With r²SCAN50, we obtain for SrCu$_2$S$_2$ (No. 164) a calculated energy gap of 4.99 eV.

With LDA, we obtain for ZrTiMoPd (No. 99) a calculated energy gap of 0.00 eV.

With HSE, we obtain for InAlPAs (No. 156) (at the lattice parameters of InAlPSb) a calculated energy gap of 0.83 eV.

Calculations on CrHfCN (No. 74) with r²SCAN yield a calculated energy gap of 0.00 eV.

With TM, we obtain for YZnSb (No. 194) a calculated energy gap of 0.00 eV.

Calculations on C$_3$H$_9$ClSn (No. 11) with HSE06+D3 yield a calculated energy gap of 6.05 eV.

With HSE, we obtain for CoNi$_3$GeSi$_3$ (No. 146) (biaxially strained by -1.5% in the (0001) plane) a calculated energy gap of 0.00 eV.

Calculations on Ga$_5$BP$_4$Sb$_2$ (No. 25) with TM yield a calculated energy gap of 0.00 eV.